First-principles data

Hf2TiSi3C6 in Cm, no. 8
functional: HSEsol
remark: doubtful: it includes the strain energy of another functional's geometry
formation energy referenced to the R3m phases of HfSiC2 and TiSiC2: -2.466 meV/atom